PBEsol run on Al2InAsSb2 (space group P3m1) finished: computed band gap = 0.00 eV
BEEF-vdW run on ScKS2 (space group P-3m1) finished: mean electron effective mass = 0.97 m_e